Computed values

Calculations on a C atom (bonded to 3 C at 1.56 to 1.57 Å; 0.5 Å from the defect's centre; 3.4 Å into the 4H-SiC from the interface) at a Si vacancy (charge +1; spin moment 1 μB; 3.8 Å into the 4H-SiC from the interface) in a stack of SiO2 on 4H-SiC(11-20) with HSE06 (remark: one small model of the interface; atoms move off their sites) yield an intrinsic-atomic-orbital (IAO) charge of C (ground state) of -0.04 e.